Calculated properties

AuCdKS2 (space group P2/c, no. 13) by PET-OMat-S (machine-learned potential) => Hill shear modulus 8.20 GPa, VRH Young's modulus 21.54 GPa, Poisson's ratio (Hill) 0.313, longitudinal wave speed cL in a polycrystal 2.461 km/s, polycrystalline transverse sound velocity 1.284 km/s, Debye temperature ΘD from the average sound velocity 141.6 K
BaO3Sr2 (space group Immm, no. 71) by MACE-MPA-0+D3(BJ) (machine-learned potential) => Hill shear modulus 50.29 GPa, VRH Young's modulus 125.8 GPa, Poisson's ratio (Hill) 0.250, longitudinal wave speed cL in a polycrystal 5.288 km/s, polycrystalline transverse sound velocity 3.053 km/s, Debye temperature ΘD from the average sound velocity 381.6 K